Calculated properties

outward diffusion of Cl at the Si-terminated C49-TiSi2(021) surface, axes a < c < b, 1.2 Cl atoms/nm², from its most stable site 2.37 to 4.73 Å deep to that up to 2.37 Å deep; rev-vdW-DF2 (remark: not checked against measurements; the real surface would probably be partly covered by its own adatoms; metastable, as a structure with a displaced host atom lies over 1 eV lower; the saddle leads to a state with a displaced host atom; not the effective barrier, as the route passes a lower minimum that would trap the atom); energy of the saddle point relative to the starting site, without zero-point energy: 0.86 eV
diffusion of subsurface P toward the Sc-terminated ScSi(010) surface, axes c < a < b, 1.7 P atoms/nm², from its most stable site 2.15 to 4.3 Å deep to that on the surface; BEEF-vdW on rescaled rev-vdW-DF2 geometries (remark: not checked against measurements; run without spin, though it may be magnetic; the saddle leads to a state with a displaced host atom; not the effective barrier, as the route passes a lower minimum that would trap the atom); energy of the saddle point relative to the starting site, without zero-point energy: 0.85 eV
F out-diffusion at the Si/Ti-terminated TiSi(210) surface, axes b < c < a, the most weakly bound atom of an adsorbed layer of 10.3 F atoms/nm² (10 per cell), with the others left on the surface, from its most stable site 2.15 to 4.3 Å deep to that up to 2.15 Å deep; r²SCAN+rVV10 on rescaled rev-vdW-DF2 geometries (remark: not checked against measurements; not the effective barrier, as the route passes a lower minimum that would trap the atom); energy of the saddle point relative to the starting site, without zero-point energy: 0.85 eV
F out-diffusion at the Al/Co-terminated CoAl(110) surface, most weakly bound atom of a 4.4 atoms/nm² F adlayer (3 per cell), the rest remaining adsorbed, from its most stable site at a depth of 2.15–4.3 Å to its most stable subsurface site within 2.15 Å of the surface; BEEF-vdW on rescaled rev-vdW-DF2 geometries (remark: not checked against measurements; metastable, as a structure with a displaced host atom lies over 1 eV lower; a lower route may have been missed; the saddle leads to a state with a displaced host atom; not the effective barrier, as the route passes a lower minimum that would trap the atom); energy of the saddle point relative to the starting site, without zero-point energy: -0.02 eV
outward diffusion of O at the Ru(10-10) surface, the most weakly bound atom of an adsorbed layer of 10.1 O atoms/nm² (7 per cell), with the others left on the surface, from its most stable site up to 2.15 Å deep to that on the surface; r²SCAN+rVV10 on rescaled rev-vdW-DF2 geometries (remark: not checked against measurements; a lower route may have been missed; the saddle leads to a state with another adatom moved; not the effective barrier, as the route passes a lower minimum that would trap the atom); energy of the saddle point relative to the starting site, without zero-point energy: 0.32 eV
inward diffusion of H at the TiN(100) surface, 9.8 H/nm² (7/cell), weakest-bound adatom, surface → subsurface (≤ 2.15 Å deep), most stable site of each, rest on the surface; BEEF-vdW on rescaled rev-vdW-DF2 geometries (remark: not checked against measurements; metastable, as a structure with two adatoms bonded lies lower; the saddle leads to a state with another adatom moved; not the effective barrier, as the route passes a lower minimum that would trap the atom); energy of the saddle point relative to the starting site, without zero-point energy: 1.72 eV
O out-diffusion at the Co/Si-terminated CoSi2(110) surface, 1.2 O/nm², most stable site at 2.15–4.3 Å depth → most stable site at depth ≤ 2.15 Å; BEEF-vdW on rescaled rev-vdW-DF2 geometries (remark: not checked against measurements; not the effective barrier, as the route passes a lower minimum that would trap the atom); energy of the saddle point relative to the starting site, without zero-point energy: 0.76 eV
inward migration of atomic oxygen at the (100) surface of palladium, O areal density 1.6 nm⁻², from the energetically preferred site in the top 2.15 Å to that 2.15–4.3 Å below the surface; rev-vdW-DF2 (remark: not checked against measurements; not the effective barrier, as the route passes a lower minimum that would trap the atom); energy of the saddle point relative to the starting site, without zero-point energy: 1.39 eV
sulfur diffusion toward the stepped Rh(211) surface from below, 1.4 S/nm², most stable site at 2.15–4.3 Å depth → most stable site at depth ≤ 2.15 Å; rev-vdW-DF2 (remark: not checked against measurements; metastable, as a structure with a displaced host atom lies lower; the saddle leads to a state with a displaced host atom; not the effective barrier, as the route passes a lower minimum that would trap the atom); energy of the saddle point relative to the starting site, without zero-point energy: 0.32 eV
diffusion of subsurface P toward the Si-terminated NbSi2(10-12) surface, 1.0 P/nm², most stable site at 2.15–4.3 Å depth → most stable site at depth ≤ 2.15 Å; rev-vdW-DF2 (remark: not checked against measurements; metastable, as a structure with a displaced host atom lies over 1 eV lower; the saddle leads to a state with a displaced host atom; not the effective barrier, as the route passes a lower minimum that would trap the atom); energy of the saddle point relative to the starting site, without zero-point energy: 0.02 eV
diffusion of subsurface P toward the Si-terminated ZrSi2(021) surface, c < a < b axes, P loading 1.6 atoms/nm², from the preferred subsurface site (depth 0–2.58 Å) out to the preferred surface site; r²SCAN+rVV10 on rescaled rev-vdW-DF2 geometries (remark: not checked against measurements; a whole plane shifted sideways, so it may depend on the slab's size; metastable, as a structure with a displaced host atom lies over 1 eV lower; the saddle leads to a state with a displaced host atom; not the effective barrier, as the route passes a lower minimum that would trap the atom); energy of the saddle point relative to the starting site, without zero-point energy: 0.41 eV
N migration (inward) at Al3Ti(110) (Al termination), most weakly bound atom of a 10.0 atoms/nm² N adlayer (7 per cell), the rest remaining adsorbed, from its most stable subsurface site within 2.15 Å of the surface to its most stable site at a depth of 2.15–5 Å; RPBE on rescaled rev-vdW-DF2 geometries (remark: not checked against measurements; the layer reconstructs the surface, and other reconstructions may be lower; a whole plane shifted sideways, so it may depend on the slab's size; metastable, as a structure with a displaced host atom lies lower; the saddle leads to a state with a displaced host atom; not the effective barrier, as the route passes a lower minimum that would trap the atom); energy of the saddle point relative to the starting site, without zero-point energy: 1.55 eV
inward diffusion of C at the Al/Rh-terminated RhAl(110) surface, 1.3 C atoms/nm², from its most stable site up to 2.15 Å deep to that 2.15 to 4.3 Å deep; BEEF-vdW on rescaled rev-vdW-DF2 geometries (remark: not checked against measurements; not the effective barrier, as the route passes a lower minimum that would trap the atom); energy of the saddle point relative to the starting site, without zero-point energy: 1.61 eV
F diffusion into the Si-terminated hexagonal MoSi2(10-11) surface, most weakly bound atom of a 5.6 atoms/nm² F adlayer (4 per cell), the rest remaining adsorbed, from its most stable subsurface site within 2.15 Å of the surface to its most stable site at a depth of 2.15–4.3 Å; BEEF-vdW on rescaled rev-vdW-DF2 geometries (remark: not checked against measurements; metastable, as a structure with a displaced host atom lies lower; the saddle leads to a state with a displaced host atom; not the effective barrier, as the route passes a lower minimum that would trap the atom); energy of the saddle point relative to the starting site, without zero-point energy: 0.42 eV
diffusion of subsurface O toward the Ir(111) surface, 1.7 O/nm², most stable site at 2.15–4.3 Å depth → most stable site at depth ≤ 2.15 Å; rev-vdW-DF2 (remark: not checked against measurements; magnetic, but relaxed without spin; the saddle leads to a state with a displaced host atom; not the effective barrier, as the route passes a lower minimum that would trap the atom); energy of the saddle point relative to the starting site, without zero-point energy: 2.11 eV
diffusion of subsurface S toward the Si-terminated PtSi(011) surface, cell axes b < a < c, 1.3 S per nm², starting at the favoured site 2.37–4.73 Å deep and ending at the favoured site ≤ 2.37 Å deep; rev-vdW-DF2 (remark: not checked against measurements; metastable, as a structure with a displaced host atom lies lower; the saddle leads to a state with a displaced host atom; not the effective barrier, as the route passes a lower minimum that would trap the atom); energy of the saddle point relative to the starting site, without zero-point energy: 0.47 eV